Simulation summary

| Crystal | Case | Method | Remark | Result |
|---|---|---|---|---|
| methylated amorphous SiO2 with 2.8 Si-CH3/nm² and 1.4 OH/nm² (model of SiOCH) | reaction O-H* + MoO2Cl2 → O-MoO2Cl* + HCl at a full inhibitor layer of bis(dimethylamino)dimethylsilane (bound by SiMe2(NMe2)2 + H* → SiC4H12N* + C2H7N; 0.7 per nm²), 1.45 nm² cell, gas at 10 Pa | transition-state theory on HSE06-D3(BJ)//r2SCAN+rVV10 | not checked against measurements; one patch of a glass that a learned potential made; the slab may have a lower form; with estimated vibrations | log10 of net reaction events per site per second at 250 °C, disregarding competing reactions -4.7; log10 of net reaction events per site per second at 400 °C, disregarding competing reactions -3.7; log10 of net reaction events per site per second at 550 °C, disregarding competing reactions -3.0 |
| amorphous Al2O3 with 7.2 OH per nm² | reaction O-H* + Hf(NMe2)4 → O-Hf(NMe2)3* + HNMe2 (Hf(NMe2)4 = tetrakis(dimethylamido)hafnium) at a full inhibitor layer of aniline (bound by aniline + OH* → C6H6N* + H2O; 4.5 per nm²), 1.11 nm² cell, gas at 10 Pa | transition-state theory on ωB97M-V//r2SCAN+rVV10 | not checked against measurements; from a constrained structure, not a true saddle; one patch of a glass that a learned potential made; the final products' energy is unknown; the slab has a lower form; with estimated vibrations | log10 of net reaction events per site per second at 150 °C, disregarding competing reactions -113.2; log10 of net reaction events per site per second at 250 °C, disregarding competing reactions -92.6; log10 of net reaction events per site per second at 350 °C, disregarding competing reactions -78.6 |